Calculated properties

At the DFT-r2SCAN level, perovskite KMgF₃ shows a total magnetic moment per atom of 0.00 μB per atom.
According to DFT-r2SCAN, orthorhombic ThIrAl (Pnma, #62) has a calculated density of 12.10 g/cm3, an E_hull (compound itself excluded from the hull) of 17 meV/atom, an E_coh of 6.56 eV/atom and a DOS(E_F) of 0.53 per eV per atom.